{"compound": "near-surface F migration away from the bulk at stepped Rh(211)", "system": "5.6 F/nm² adlayer (4 per cell), initial state: weakest-bound atom at its most stable site up to 2.15 Å deep, final state: at its most stable surface site, others adsorbed throughout", "method": "BEEF-vdW + harmonic transition-state theory on rescaled rev-vdW-DF2 geometries and vibrations", "remark": "not checked against measurements; metastable, as a structure with a displaced host atom lies lower; the saddle leads to a state with a displaced host atom; almost no barrier, so only a formal rate", "log₁₀(k/s⁻¹) at 200 °C": 13.0, "log₁₀(k/s⁻¹) at 300 °C": 13.1, "log₁₀(k/s⁻¹) at 400 °C": 13.1}